Calculated properties

Compound & Symmetry & Case & Functional & Remark & Result \\
\hline
hafnium tantalum niobium carbide (Hf3Ta2NbC6) & P-3m1 & - & vdW-DF2 & - & DOS near EF (about ±0.4 eV) 0.305 states/eV per atom \\
BeZn4S3Te2 & R3m & - & PET-OMat-S (machine-learned potential) & - & E_form -0.57 eV atom⁻¹ \\
Cu2InSeS2 & Cc & As substituting for Se, 1 in 6 & HSE06 & - & substitution energy E_sub 1.07 eV \\
(100)-oriented B2CNi2Yb surface & I4/mmm & 3.5 Å thick film & r2SCAN & doubtful & DOS near EF (about ±0.2 eV) 0.875 states/eV per atom \\
niobium vanadium molybdenum silicide (Nb5VMo6Si4) & C2 & - & HSE06 & - & volume per atom 15.0 A^3/atom \\
CdCu2GeSe2Te2 & C2 & Pb substituting for Ge, 1 in every 4 substituted & PBEsol & - & substitution energy E_sub 0.37 eV \\
intermetallic Ti3MoCo2 & - & thin (101)-oriented layer, slab thickness ca. 9 Å, Miller indices {310} referred to the underlying cubic lattice & LDA & - & DOS near EF (about ±0.2 eV) 1.095 states/eV per atom \\
tantalum cobalt phosphide (TaCoP) & Pnma & - & SOGGA11 & - & volume per atom 13.2 A^3/atom \\
intermetallic NbVAl6 & P4/mmm & neutral Al vacancy (next to 8 Al and 4 V), 32 atoms/cell & PBEsol & - & DOS near EF (about ±0.4 eV) 0.397 states/eV per atom \\
Ga3InS2Se2 & P-3m1 & neutral Ga vacancy (next to 1 In and 3 S), 48 atoms/cell & r²SCAN+rVV10 & doubtful & total spin magnetic moment of the cell 0.375 Bohr magnetons; largest local magnetic moment (spin contribution) 0.031 Bohr magnetons \\
BeHgZnS3 & Imm2 & As substituting for S (next to 2 Be), 1 in 15 & r2SCAN & - & total spin magnetic moment of the cell 1 Bohr magnetons; largest local magnetic moment (spin contribution) 0.217 Bohr magnetons \\
intermetallic MgPt4Ni3Pd & Fmm2 & - & PBEsol & - & density 14.85 g/cc; mean nearest-neighbor separation 2.602 Å; cell length a 3.740 Å; cell parameter along the b axis 11.56 Å; lattice parameter c 11.25 Å; average distance between Pd and its 12 nearest neighbours 2.687 Å \\
As2SSc6 & C2/m & - & optPBE-vdW & - & DOS near EF (about ±0.2 eV) 1.026 states/eV per atom \\
(101)-oriented intermetallic Ir4CuAl5 surface & P4/mmm & 8.8 Å thick film & r2SCAN & - & DOS near EF (about ±0.2 eV) 0.421 states/eV per atom \\
intermetallic FeNiMn12Pd2 & Amm2 & - & MACE-MPA-0 (machine-learned potential) & - & Hill-averaged shear modulus GH 66.58 GPa; Young's modulus (Voigt–Reuss–Hill average) 168.4 GPa; highest Gamma-point phonon wavenumber of the calculated cell 290.7 cm-1; enthalpy of mixing ΔH_mix from the Pmm2 end members FeMn6Pd and NiMn6Pd -3.093 meV/atom; ν_VRH 0.265; speed of sound (longitudinal, polycrystalline) 4.922 km s⁻¹ \\
(110)-oriented intermetallic SrMg2Bi2 surface & C2/m & 9.0 Å thick film & WC & - & ionization potential 4.39 eV \\